DFT results

With DFT-LDA, we obtain for Zn substituting for B in LiBaBO3 in P21/c (25% Zn) a computed widest gap near the Fermi level of 3.524 eV and a computed gap between filled and empty levels of 0.138 eV.
With vdW-DF, we obtain for MgVO3 in Cmcm a computed widest gap near the Fermi level of 2.211 eV and a computed gap between filled and empty levels of 1.214 eV.
Calculations on KSc2F7 in Cmmm with HSE06 hybrid DFT yield a computed widest gap near the Fermi level of 8.279 eV and a computed gap between filled and empty levels of 8.279 eV.
Calculations on Mg2SiO4 in Fd-3m with DD-r2SCANH yield a computed widest gap near the Fermi level of 9.195 eV and a computed gap between filled and empty levels of 9.195 eV. Measurements on Mg2SiO4 (forsterite, Pnma) find a band gap of 8.4 eV (single crystal).
With DD-r2SCANH, we obtain for YScO3 in Imma a computed widest gap near the Fermi level of 6.189 eV and a computed gap between filled and empty levels of 6.189 eV. In the lab, YScO3 (phase not stated) shows a band gap of 5.8 eV (film, co-sputtered on Ge).
Calculations on the Te_Mg defect in spinel Mg2GeO4 (1 in 16) with DFT (PBEsol) yield a computed widest gap near the Fermi level of 2.065 eV and a computed gap between filled and empty levels of 0.558 eV. As measured, Mg2GeO4 (spinel, Fd-3m) has an optical gap of 5.1 eV (film, spectroscopic ellipsometry).
Calculations on the Te_I defect in SrH4O2I2 in C2/m (1 in 6) with HISS yield a computed widest gap near the Fermi level of 2.708 eV, a computed gap between filled and empty levels of 1.966 eV, a net spin moment of the cell of 1 μB and a largest spin moment on one atom of 0.522 μB.
With PBE0, we obtain for the As_Se defect (site 2 of 2) in Se2S in P2_1 (1 in 24) (remark: doubtful) a computed widest gap near the Fermi level of 1.934 eV.